{"formula": "ZrO2", "sg": "P42/nmc", "case": "Sb on Zr's site, with the pure elements as reservoirs", "xc": "rev-vdW-DF2 with HSE06 band edges", "remark": "not checked against measurements", "defect formation energy E^f for a mid-gap Fermi level [eV]": 6.98, "most stable charge state with the Fermi level at midgap [e]": 1}